Compound & Space group & Theory & Heat of formation [eV/atom] \\
\hline
Ca5CdNiSe7 & R3m & r²SCAN & -1.74 \\